Calculated properties

r2SCAN meta-GGA gives a (110)-oriented surface of tetragonal lanthanum carbide (film thickness 16.8 Å) a density of states within about 0.2 eV of the Fermi level of 0.335 states/eV per atom. DFT (PBEsol) gives a (010)-oriented surface of ordered PdSi0.5Ge0.5 (space group Pmc2_1) (film thickness 6.2 Å) a density of states within about 0.2 eV of the Fermi level of 0.435 states/eV per atom. Experiment gives Pd3Fe (Pm-3m) an ordered moment of 2.86 μB (Cu3Au type, for Fe). LDA (VWN) gives L12 Pd3Fe (space group Pm-3m) a density of states within about 0.2 eV of the Fermi level of 1.035 states/eV per atom, a mean Fermi velocity of 2.740 10⁵ m/s, a spin polarisation near the Fermi level of -48.71 % and a largest spin moment on one atom of 3.276 μB. DFT (PBEsol) gives a (100) film of AlCu (about 11 Å thick, with Sn for the outermost Al) a density of states within about 0.2 eV of the Fermi level of 0.287 states/eV per atom. DFT (PBEsol) gives the (100) surface of TiVO4 (space group I-4m2) (7.5 Å film) a density of states within about 0.2 eV of the Fermi level of 0.395 states/eV per atom, a spin polarisation near the Fermi level of 70.58 % and a largest spin moment on one atom of 1.028 μB. DFT (PBEsol) predicts that a (10-10)-oriented surface of NbMnAs2 (space group P-3m1) (film thickness 9.3 Å) has a density of states within about 0.2 eV of the Fermi level of 0.729 states/eV per atom, a spin polarisation near the Fermi level of -32.01 % and a largest spin moment on one atom of 3.602 μB. revPBE predicts that a (100)-oriented surface of ordered Hf0.5Ti0.5Si (space group Pmn2_1) (film thickness 7.4 Å) has a density of states within about 0.2 eV of the Fermi level of 0.616 states/eV per atom. PW91 predicts that a (100)-oriented surface of ordered Zr0.5Ti0.5Si0.5Ge0.5 (space group P2_1/m) (film thickness 9.7 Å) has a density of states within about 0.2 eV of the Fermi level of 0.844 states/eV per atom. DFT-LDA predicts that TiVN2 (space group P4/mmm) has a density of states within about 0.2 eV of the Fermi level of 0.636 states/eV per atom and a mean Fermi velocity of 5.114 10⁵ m/s. PBE+D3(BJ) predicts that a (001) slab of AuSr2C (thickness ≈ 10 Å, Hg substituted for the outermost Au) has a density of states within about 0.2 eV of the Fermi level of 1.080 states/eV per atom. DFT-LDA predicts that a 2D slab of CdI2-type iron dibromide (number of layers: 2) has a density of states within about 0.2 eV of the Fermi level of 1.258 states/eV per atom, a spin polarisation near the Fermi level of -100 % and a largest spin moment on one atom of 3.330 μB. WC predicts that a (110)-oriented surface of Heusler AlCo2V (film thickness 6.0 Å) has a density of states within about 0.2 eV of the Fermi level of 0.961 states/eV per atom, a spin polarisation near the Fermi level of 1.90 % and a largest spin moment on one atom of 0.224 μB. DFT (PBE) gives a (010)-oriented surface of FeVB2 (space group Amm2) (film thickness 7.5 Å) a density of states within about 0.2 eV of the Fermi level of 0.663 states/eV per atom, a spin polarisation near the Fermi level of 3.89 % and a largest spin moment on one atom of 1.699 μB. DFT-LDA predicts that a sheet of HfSnSe4 (space group C2/m) (2 layers) has a density of states within about 0.2 eV of the Fermi level of 0.247 states/eV per atom. DFT (PBE) predicts that a (010) slab of Al2Ba3Si2 (thickness t ≈ 10 Å) has a density of states within about 0.2 eV of the Fermi level of 0.727 states/eV per atom. DFT (PBE) gives a (010)-oriented surface of ZrSiC2 (space group Pmc2_1) (film thickness 12.5 Å) (remark: doubtful: the average over energy may be far from the value at the Fermi level itself, and can even change the other way) a density of states within about 0.2 eV of the Fermi level of 0.044 states/eV per atom. r2SCAN meta-GGA predicts that the (10-10) surface of HfOs2 (space group P63/mmc) (13.5 Å film) has a density of states within about 0.2 eV of the Fermi level of 1.064 states/eV per atom. DFT-LDA gives a (100) film of CaPd2As2 (about 9 Å thick (on the ordered crystal's own axes), with Sb for the outermost As) a density of states within about 0.2 eV of the Fermi level of 0.511 states/eV per atom. DFT (PBEsol) predicts that Zr2GaSb (space group Amm2) has a density of states within about 0.2 eV of the Fermi level of 0.336 states/eV per atom and a mean Fermi velocity of 3.953 10⁵ m/s. r²SCAN+D3(BJ)-ATM gives rock salt hafnium(III) nitride (space group Fm-3m) a density of states within about 0.2 eV of the Fermi level of 0.296 states/eV per atom and a mean Fermi velocity of 11.18 10⁵ m/s. PBE+D3(BJ) predicts that a sheet of TiBr3 (space group R-3) (2 layers) has a density of states within about 0.2 eV of the Fermi level of 0.731 states/eV per atom, a spin polarisation near the Fermi level of 99.99 % and a largest spin moment on one atom of 0.757 μB. DFT (PBE) gives a (110) slab of FeCo (thickness ≈ 10 Å, Hf substituted for the outermost Fe) a density of states within about 0.2 eV of the Fermi level of 0.668 states/eV per atom, a spin polarisation near the Fermi level of -14.98 % and a largest spin moment on one atom of 2.775 μB. r2SCAN meta-GGA predicts that a (010)-oriented surface of SnNiCu2 (space group P2_1/m) (film thickness 6.4 Å) has a density of states within about 0.2 eV of the Fermi level of 0.490 states/eV per atom. r2SCAN meta-GGA gives a (010)-oriented surface of monoclinic titanium(II) oxide (film thickness 8.2 Å) a density of states within about 0.2 eV of the Fermi level of 0.353 states/eV per atom. DFT (PBEsol) gives a (010) film of PtNiSi2 (about 11 Å thick (on the ordered crystal's own axes), with Al for the outermost Si) a density of states within about 0.2 eV of the Fermi level of 0.439 states/eV per atom. DFT (PBEsol) gives a (100)-oriented surface of Au3Ti (space group I4/mmm) (film thickness 8.5 Å) a density of states within about 0.2 eV of the Fermi level of 0.724 states/eV per atom, a spin polarisation near the Fermi level of 20.34 % and a largest spin moment on one atom of 0.439 μB. r2SCAN meta-GGA gives IrRhAl2 (space group P4/mmm) a density of states within about 0.2 eV of the Fermi level of 0.254 states/eV per atom and a mean Fermi velocity of 4.641 10⁵ m/s. DFT-LDA predicts that a (110)-oriented surface of FeMnV2 (space group P4/mmm) (film thickness 6.0 Å) has a density of states within about 0.2 eV of the Fermi level of 1.107 states/eV per atom, a spin polarisation near the Fermi level of -15.53 % and a largest spin moment on one atom of 0.461 μB. DFT-LDA predicts that Zr3CN2 (space group Immm) has a density of states within about 0.2 eV of the Fermi level of 0.280 states/eV per atom. DFT-LDA gives a (10-10) slab of TaN (tantalum(III) nitride) (thickness ≈ 7 Å, Ru substituted for the outermost Ta) a density of states within about 0.2 eV of the Fermi level of 0.422 states/eV per atom. DFT-LDA predicts that a (11-20)-oriented surface of 1T-platinum ditelluride (film thickness 6.1 Å) has a density of states within about 0.2 eV of the Fermi level of 0.428 states/eV per atom. DFT-LDA gives hcp Cu (space group P63/mmc) a density of states within about 0.2 eV of the Fermi level of 0.304 states/eV per atom.